Computed values

Task: estimate the DFT-r2SCAN result for InGa₂NAsP (#6) (Pm order with 56% unlike pairs).
Answer: energy per atom referenced to the Pm-ordered phase with 67% unlike pairs -0.971 meV atom⁻¹